Relaxed structures from a DFT study of interstitial Ca at the perfect screw dislocation in Si (Fd-3m)

They can include metastable forms and reference structures, such as a clean host or a free molecule. Learned potentials proposed many of the starting structures, and made any amorphous part.

The defect in the dipole's cell (CaSi576, charge +2), relaxed in r2SCAN:
577
Lattice="20.3435 -18.8596 1.9249 19.8426 18.8596 -1.9245 0 0 15.3992" pbc="T T T"
Si 28.889 9.819 -0.96
Si 13.288 8.956 -0.678
Si 26.654 9.083 -0.735
Si 13.279 6.602 -0.619
Si 24.412 13.011 -0.577
Si 17.761 5.878 -0.458
Si 24.433 5.933 -0.531
Si 19.973 9.041 -0.492
Si 15.506 9.766 -0.548
Si 22.193 9.847 -0.536
Si 15.512 12.122 -0.517
Si 22.189 12.205 -0.485
Si 19.979 6.686 -0.449
Si 17.727 12.931 -0.443
Si 17.788 3.525 -0.318
Si 17.713 15.285 -0.314
Si 19.921 16.105 -0.294
Si 19.863 18.457 -0.055
Si 13.568 -0.452 0.049
Si 15.732 0.364 -0.027
Si 39.071 0.39 0.001
Si 5.602 0.442 0.078
Si 28.757 0.549 0.297
Si 24.632 -3.509 0.403
Si 13.503 -2.811 0.359
Si 5.488 2.786 0.357
Si 34.532 3.479 0.384
Si 26.851 -2.698 0.549
Si 32.313 2.661 0.506
Si 11.318 -3.701 0.642
Si 7.719 3.507 0.609
Si 11.306 -6.019 0.716
Si 7.71 5.882 0.706
Si 29.143 -6.682 0.849
Si 30.012 6.678 0.84
Si 29.142 -9.045 0.925
Si 30.021 9.036 0.916
Si 9.055 -6.683 1.041
Si 9.925 9.01 0.977
Si 9.925 6.647 1.055
Si 31.362 -5.928 1.195
Si 27.743 3.695 1.242
Si 27.761 6.014 1.167
Si 12.161 9.751 1.201
Si 25.542 9.857 1.237
Si 31.368 -3.559 1.305
Si 25.544 12.22 1.299
Si 6.764 -2.664 1.376
Si 12.203 2.677 1.352
Si 14.41 5.841 1.351
Si 16.631 6.645 1.443
Si 23.318 6.713 1.405
Si 16.628 9.001 1.394
Si 23.317 9.069 1.372
Si 18.847 9.806 1.434
Si 14.386 12.903 1.394
Si 4.545 -3.486 1.498
Si 33.593 -2.809 1.532
Si 25.561 2.799 1.53
Si 14.424 3.484 1.496
Si 21.1 5.908 1.483
Si 18.842 12.161 1.477
Si 21.059 12.968 1.465
Si 10.285 -0.549 1.601
Si 18.91 2.738 1.641
Si 21.12 3.552 1.618
Si 21.032 15.321 1.605
Si 33.51 -0.462 1.789
Si 25.487 0.44 1.844
Si 23.324 -0.381 1.922
Si 2.207 0.419 1.901
Si 12.404 0.353 1.884
Si 18.979 0.389 1.908
Si 35.725 0.366 1.902
Si 16.775 -0.431 1.957
Si 6.678 -0.339 2.026
Si 19.164 -16.119 2.175
Si 21.374 -15.303 2.198
Si 21.27 -3.54 2.212
Si 16.828 -2.783 2.188
Si 21.348 -12.948 2.331
Si 19.084 -6.699 2.339
Si 14.617 -3.588 2.29
Si 23.479 -2.722 2.261
Si 35.667 2.709 2.255
Si 4.365 3.576 2.283
Si 16.884 -12.216 2.369
Si 23.567 -12.147 2.408
Si 16.874 -9.858 2.421
Si 23.563 -9.79 2.442
Si 19.096 -9.055 2.38
Si 14.631 -5.942 2.419
Si 21.302 -5.894 2.351
Si 14.661 -13.018 2.458
Si 25.784 -6.632 2.518
Si 10.154 -2.773 2.51
Si 31.152 3.495 2.546
Si 12.414 -9.087 2.618
Si 25.783 -8.986 2.581
Si 12.416 -6.739 2.628
Si 28.029 -3.505 2.589
Si 28.021 -5.872 2.707
Si 8.813 2.867 2.656
Si 31.153 5.86 2.688
Si 28.778 0.58 2.799
Si 8.711 0.561 2.931
Si 28.892 9.835 2.895
Si 7.934 -5.865 3.032
Si 11.058 5.845 3.047
Si 32.514 -6.757 3.119
Si 28.906 2.883 3.079
Si 26.653 6.731 3.148
Si 26.66 9.085 3.14
Si 7.947 -3.496 3.152
Si 30.243 -2.806 3.229
Si 11.061 3.48 3.186
Si 13.284 6.627 3.235
Si 13.281 8.988 3.171
Si 24.435 5.939 3.326
Si 15.505 9.777 3.303
Si 22.191 9.84 3.313
Si 15.502 12.134 3.333
Si 24.409 13.001 3.264
Si 34.731 -3.602 3.44
Si 17.756 5.87 3.391
Si 19.974 6.679 3.398
Si 19.971 9.035 3.357
Si 22.189 12.196 3.363
Si 17.72 12.939 3.41
Si 36.939 -2.786 3.55
Si 3.397 -2.718 3.481
Si 15.562 2.698 3.477
Si 17.777 3.514 3.528
Si 24.447 3.585 3.452
Si 17.697 15.294 3.542
Si 22.238 2.772 3.563
Si 19.909 16.108 3.564
Si 26.758 -0.34 3.715
Si 3.246 -0.378 3.817
Si 36.906 -0.432 3.767
Si 15.602 0.356 3.832
Si 22.278 0.422 3.83
Si 32.52 0.377 3.809
Si 39.105 0.39 3.824
Si 19.844 18.458 3.822
Si 13.378 -0.459 3.932
Si 20.091 -0.401 3.86
Si 5.41 0.437 3.897
Si 30.406 -0.559 4.026
Si 22.499 -16.091 4.097
Si 18.04 -15.339 4.133
Si 17.947 -3.568 4.128
Si 20.157 -2.752 4.107
Si 24.627 -3.488 4.246
Si 13.489 -2.802 4.208
Si 5.474 2.795 4.209
Si 34.531 3.498 4.239
Si 18.01 -12.983 4.272
Si 24.688 -12.93 4.335
Si 20.23 -12.176 4.265
Si 20.22 -9.82 4.307
Si 15.753 -6.723 4.331
Si 22.433 -6.658 4.301
Si 17.971 -5.922 4.257
Si 13.541 -12.235 4.428
Si 15.758 -9.08 4.362
Si 22.442 -9.016 4.351
Si 24.656 -5.85 4.397
Si 26.845 -2.663 4.36
Si 32.308 2.695 4.371
Si 26.91 -12.151 4.508
Si 13.539 -9.882 4.496
Si 26.908 -9.796 4.522
Si 11.257 -3.524 4.457
Si 7.659 3.683 4.495
Si 11.266 -5.898 4.552
Si 7.668 6.002 4.571
Si 29.145 -6.691 4.696
Si 30.017 6.664 4.677
Si 29.138 -9.05 4.77
Si 9.927 9.018 4.825
Si 30.02 9.026 4.759
Si 9.05 -6.663 4.899
Si 9.921 6.66 4.899
Si 31.396 -6.028 5.027
Si 27.798 5.913 5.024
Si 31.427 -3.705 5.101
Si 27.79 3.546 5.103
Si 12.159 9.758 5.073
Si 25.529 9.876 5.086
Si 6.774 -2.696 5.197
Si 12.213 2.648 5.23
Si 14.409 5.829 5.198
Si 16.628 8.999 5.241
Si 23.312 9.07 5.224
Si 25.531 12.229 5.153
Si 4.553 -3.502 5.336
Si 14.432 3.468 5.349
Si 21.094 5.91 5.333
Si 16.63 6.64 5.293
Si 23.311 6.713 5.256
Si 18.849 9.805 5.282
Si 18.846 12.162 5.322
Si 14.384 12.909 5.256
Si 21.065 12.972 5.312
Si 33.613 -2.824 5.365
Si 25.571 2.796 5.379
Si 21.043 15.328 5.449
Si 8.692 0.531 5.451
Si 18.903 2.739 5.486
Si 21.113 3.556 5.464
Si 33.72 -0.465 5.599
Si 25.663 0.45 5.648
Si 6.573 -0.372 5.73
Si 18.962 0.388 5.732
Si 35.868 0.376 5.745
Si 16.774 -0.433 5.76
Si 23.444 -0.372 5.757
Si 2.205 0.417 5.802
Si 12.3 0.323 5.878
Si 19.175 -16.12 6.017
Si 21.385 -15.309 6.044
Si 16.822 -2.783 6.027
Si 14.612 -3.592 6.135
Si 21.283 -3.529 6.066
Si 23.498 -2.712 6.117
Si 35.689 2.714 6.092
Si 4.361 3.573 6.139
Si 21.356 -12.954 6.178
Si 16.888 -12.206 6.221
Si 19.1 -9.047 6.232
Si 19.09 -6.691 6.192
Si 21.31 -5.885 6.203
Si 14.665 -13.005 6.317
Si 23.575 -12.152 6.257
Si 16.878 -9.849 6.273
Si 23.565 -9.795 6.29
Si 14.631 -5.946 6.259
Si 12.408 -9.084 6.439
Si 25.792 -9.015 6.423
Si 12.408 -6.728 6.429
Si 25.782 -6.651 6.36
Si 28.001 -3.496 6.403
Si 8.822 2.753 6.362
Si 31.131 3.504 6.411
Si 28.01 -5.868 6.545
Si 10.164 -2.883 6.503
Si 30.364 -0.516 6.497
Si 31.138 5.872 6.543
Si 28.89 9.819 6.74
Si 10.266 -0.578 6.782
Si 7.918 -5.861 6.892
Si 30.252 -2.865 6.923
Si 11.041 5.842 6.889
Si 32.514 -6.749 6.997
Si 7.917 -3.496 7.032
Si 28.912 2.828 7.044
Si 11.029 3.475 7.008
Si 26.647 6.733 6.957
Si 13.286 8.959 7.016
Si 26.655 9.081 6.965
Si 13.279 6.604 7.079
Si 24.413 13.01 7.124
Si 17.762 5.878 7.242
Si 24.435 5.933 7.169
Si 19.973 9.041 7.209
Si 15.504 9.769 7.151
Si 22.194 9.846 7.165
Si 15.507 12.127 7.182
Si 22.19 12.204 7.215
Si 34.708 -3.595 7.3
Si 3.417 -2.719 7.323
Si 15.579 2.706 7.335
Si 24.443 3.578 7.298
Si 19.979 6.685 7.251
Si 17.725 12.932 7.256
Si 36.921 -2.786 7.416
Si 32.512 0.42 7.431
Si 22.232 2.771 7.404
Si 17.788 3.524 7.382
Si 17.706 15.287 7.387
Si 19.917 16.105 7.407
Si 22.278 0.419 7.634
Si 19.859 18.457 7.65
Si 13.568 -0.452 7.749
Si 3.377 -0.376 7.676
Si 20.073 -0.402 7.686
Si 26.631 -0.377 7.696
Si 36.895 -0.435 7.661
Si 15.732 0.365 7.673
Si 39.08 0.392 7.701
Si 5.6 0.441 7.778
Si 28.714 0.613 7.853
Si 22.493 -16.09 7.958
Si 18.055 -15.33 7.976
Si 17.939 -3.563 7.974
Si 20.15 -2.751 7.953
Si 18.019 -12.977 8.118
Si 20.237 -12.174 8.11
Si 17.964 -5.918 8.106
Si 24.634 -3.505 8.102
Si 13.502 -2.811 8.059
Si 5.487 2.785 8.057
Si 34.551 3.493 8.077
Si 24.688 -12.931 8.194
Si 20.223 -9.819 8.155
Si 15.754 -9.076 8.212
Si 22.444 -9.018 8.199
Si 15.745 -6.72 8.182
Si 22.433 -6.661 8.15
Si 24.657 -5.863 8.245
Si 26.859 -2.696 8.236
Si 32.324 2.699 8.194
Si 13.53 -12.22 8.28
Si 13.525 -9.857 8.344
Si 11.318 -3.701 8.342
Si 7.719 3.506 8.308
Si 26.903 -12.135 8.406
Si 26.901 -9.786 8.399
Si 11.307 -6.02 8.416
Si 7.709 5.88 8.405
Si 29.122 -6.69 8.541
Si 30.012 6.676 8.539
Si 29.138 -9.053 8.622
Si 30.022 9.035 8.616
Si 9.055 -6.683 8.741
Si 9.923 9.008 8.677
Si 9.924 6.645 8.754
Si 31.353 -5.991 8.888
Si 27.74 3.695 8.945
Si 27.76 6.016 8.869
Si 12.162 9.742 8.901
Si 25.544 9.853 8.938
Si 31.353 -3.639 9.023
Si 14.409 5.842 9.05
Si 25.545 12.217 8.999
Si 6.765 -2.664 9.076
Si 12.203 2.677 9.052
Si 16.631 6.645 9.141
Si 23.32 6.711 9.105
Si 16.627 9.001 9.092
Si 23.317 9.068 9.072
Si 18.846 9.806 9.133
Si 14.382 12.911 9.092
Si 4.546 -3.486 9.198
Si 33.581 -2.802 9.232
Ca 30.787 -0.864 9.247
Si 25.558 2.8 9.23
Si 14.423 3.485 9.195
Si 21.101 5.907 9.183
Si 18.841 12.161 9.175
Si 21.058 12.968 9.163
Si 10.285 -0.55 9.301
Si 18.912 2.738 9.34
Si 21.122 3.551 9.317
Si 21.032 15.321 9.303
Si 33.58 -0.421 9.471
Si 25.485 0.442 9.541
Si 23.321 -0.381 9.618
Si 2.205 0.418 9.603
Si 12.403 0.353 9.583
Si 18.983 0.388 9.606
Si 35.782 0.394 9.607
Si 16.777 -0.431 9.656
Si 6.678 -0.34 9.726
Si 19.165 -16.117 9.874
Si 21.375 -15.303 9.898
Si 21.271 -3.54 9.912
Si 16.829 -2.783 9.887
Si 21.348 -12.949 10.03
Si 19.086 -6.697 10.038
Si 14.617 -3.588 9.99
Si 23.481 -2.721 9.961
Si 35.667 2.729 9.962
Si 4.364 3.574 9.983
Si 16.891 -12.21 10.067
Si 23.566 -12.15 10.108
Si 16.877 -9.854 10.12
Si 23.559 -9.793 10.142
Si 19.099 -9.053 10.08
Si 14.631 -5.942 10.118
Si 21.304 -5.893 10.051
Si 14.666 -13.006 10.157
Si 25.773 -6.64 10.219
Si 10.154 -2.773 10.21
Si 12.414 -9.088 10.318
Si 25.78 -8.994 10.282
Si 12.416 -6.739 10.328
Si 27.996 -3.53 10.3
Si 31.154 3.488 10.257
Si 28.014 -5.896 10.414
Si 8.813 2.867 10.355
Si 31.151 5.856 10.389
Si 8.711 0.561 10.631
Si 28.706 0.6 10.643
Si 28.892 9.832 10.596
Si 7.935 -5.866 10.733
Si 11.058 5.845 10.747
Si 32.517 -6.768 10.829
Si 28.901 2.9 10.796
Si 26.661 9.08 10.842
Si 7.947 -3.497 10.852
Si 11.061 3.479 10.885
Si 13.284 6.626 10.935
Si 26.656 6.723 10.856
Si 13.281 8.987 10.875
Si 24.435 5.937 11.027
Si 15.504 9.778 11
Si 22.191 9.839 11.012
Si 15.501 12.136 11.031
Si 24.409 13 10.962
Si 30.195 -2.921 11.063
Si 17.755 5.87 11.089
Si 19.974 6.679 11.097
Si 19.97 9.034 11.055
Si 22.189 12.196 11.061
Si 17.72 12.939 11.107
Si 34.715 -3.59 11.154
Si 3.397 -2.718 11.18
Si 15.562 2.698 11.176
Si 17.777 3.514 11.227
Si 24.447 3.583 11.156
Si 17.699 15.295 11.241
Si 36.931 -2.786 11.25
Si 22.238 2.771 11.263
Si 19.91 16.109 11.26
Si 26.701 -0.361 11.445
Si 3.246 -0.378 11.518
Si 36.899 -0.436 11.494
Si 15.603 0.356 11.53
Si 22.281 0.421 11.533
Si 39.101 0.391 11.531
Si 19.843 18.458 11.527
Si 13.378 -0.459 11.631
Si 20.093 -0.402 11.559
Si 5.41 0.436 11.597
Si 32.478 0.352 11.568
Si 22.498 -16.092 11.798
Si 18.046 -15.333 11.834
Si 17.947 -3.569 11.827
Si 20.157 -2.753 11.807
Si 13.489 -2.803 11.908
Si 5.474 2.794 11.909
Si 18.011 -12.978 11.973
Si 24.686 -12.933 12.035
Si 20.232 -12.176 11.966
Si 20.218 -9.819 12.008
Si 15.753 -6.725 12.031
Si 22.43 -6.661 12.002
Si 17.971 -5.923 11.957
Si 24.616 -3.495 11.952
Si 30.324 -0.575 12.002
Si 34.519 3.487 11.951
Si 13.54 -12.239 12.13
Si 15.757 -9.082 12.062
Si 22.441 -9.019 12.052
Si 24.652 -5.857 12.102
Si 26.837 -2.68 12.085
Si 32.29 2.685 12.093
Si 26.909 -12.156 12.209
Si 13.538 -9.885 12.197
Si 26.906 -9.802 12.224
Si 11.257 -3.525 12.156
Si 7.658 3.682 12.195
Si 11.265 -5.899 12.252
Si 7.668 6.001 12.272
Si 29.141 -6.702 12.408
Si 30.016 6.657 12.384
Si 29.137 -9.059 12.474
Si 9.929 9.015 12.53
Si 30.019 9.021 12.46
Si 9.05 -6.665 12.599
Si 9.921 6.658 12.6
Si 31.399 -6.064 12.743
Si 27.798 5.902 12.736
Si 27.795 3.531 12.842
Si 12.161 9.755 12.78
Si 25.529 9.876 12.785
Si 31.444 -3.753 12.888
Si 6.774 -2.696 12.896
Si 12.213 2.647 12.929
Si 14.409 5.829 12.898
Si 16.628 8.999 12.939
Si 23.311 9.07 12.923
Si 25.531 12.229 12.852
Si 4.553 -3.503 13.035
Si 14.432 3.467 13.049
Si 21.093 5.91 13.032
Si 16.63 6.641 12.991
Si 23.31 6.713 12.956
Si 18.849 9.805 12.98
Si 18.846 12.162 13.021
Si 14.388 12.902 12.957
Si 21.065 12.972 13.01
Si 33.614 -2.822 13.093
Si 25.568 2.793 13.082
Si 21.044 15.328 13.146
Si 8.692 0.531 13.151
Si 18.903 2.739 13.186
Si 21.112 3.556 13.164
Si 33.671 -0.466 13.384
Si 6.574 -0.373 13.43
Si 18.963 0.387 13.432
Si 25.648 0.45 13.385
Si 16.774 -0.434 13.458
Si 23.434 -0.375 13.469
Si 2.205 0.417 13.502
Si 35.834 0.367 13.461
Si 12.3 0.323 13.577
Si 19.172 -16.12 13.722
Si 21.383 -15.311 13.745
Si 16.822 -2.784 13.727
Si 14.612 -3.593 13.834
Si 21.278 -3.532 13.767
Si 23.492 -2.716 13.823
Si 35.681 2.706 13.803
Si 4.361 3.574 13.839
Si 21.354 -12.956 13.879
Si 16.883 -12.211 13.922
Si 19.097 -9.05 13.933
Si 19.087 -6.694 13.892
Si 21.307 -5.888 13.904
Si 14.658 -13.013 14.02
Si 23.573 -12.155 13.958
Si 16.875 -9.854 13.974
Si 23.562 -9.8 13.991
Si 14.63 -5.947 13.959
Si 12.407 -9.087 14.14
Si 25.789 -9.021 14.126
Si 12.407 -6.73 14.129
Si 25.778 -6.659 14.064
Si 27.999 -3.516 14.126
Si 8.822 2.753 14.062
Si 31.118 3.49 14.136
Si 10.164 -2.883 14.203
Si 31.135 5.86 14.249
Si 28.004 -5.882 14.257
Si 10.267 -0.578 14.481
Si 30.379 -0.602 14.472
Si 7.918 -5.861 14.591
Si 11.042 5.841 14.59
Si 32.514 -6.755 14.724
Si 7.916 -3.496 14.731
Si 30.245 -2.914 14.685
Si 11.029 3.474 14.708
Si 26.645 6.736 14.659
Si 28.912 2.766 14.775
Si 34.726 -3.605 15.015
Si 3.418 -2.719 15.021
Si 15.579 2.706 15.035
Si 24.441 3.578 15.002
Si 36.931 -2.785 15.114
Si 22.23 2.77 15.105
Si 32.426 0.338 15.262
Si 22.27 0.418 15.343
Si 3.379 -0.376 15.375
Si 20.068 -0.403 15.389
Si 26.649 -0.377 15.412
Si 36.884 -0.435 15.372
Si 22.493 -16.09 15.659
Si 18.048 -15.335 15.679
Si 17.936 -3.564 15.674
Si 20.147 -2.752 15.654
Si 18.014 -12.982 15.82
Si 20.233 -12.177 15.811
Si 17.962 -5.92 15.806
Si 24.689 -12.93 15.895
Si 20.22 -9.823 15.855
Si 15.751 -9.08 15.913
Si 22.441 -9.021 15.899
Si 15.743 -6.723 15.882
Si 22.431 -6.665 15.851
Si 24.653 -5.866 15.947
Si 13.525 -12.226 15.984
Si 13.523 -9.861 16.045
Si 26.904 -12.133 16.107
Si 26.905 -9.782 16.1
